1. InGaZnO4 in the amorphous phase, In atom (neighbours O at 2.08, 2.14, 2.21 and 2.30 Å; H at 1.73 Å; nearest metal Zn at 3.23 Å; 1.73 Å from the defect) at interstitial H (charge -1; as H on metal; nearest metals In at 1.7 Å, Ga at 1.9 Å, Ga at 2.9 Å, In at 3.4 Å and In at 3.5 Å): HSE06 ΔSCF on r2SCAN geometries (remark: not checked against measurements; a learned potential made the glass; usually not the lowest form at this charge; without the cell's charged background, about 0.2 eV higher per unit of positive charge) In 3d core-level shift (CLS) from the mean In binding energy in the pristine film 0.13 eV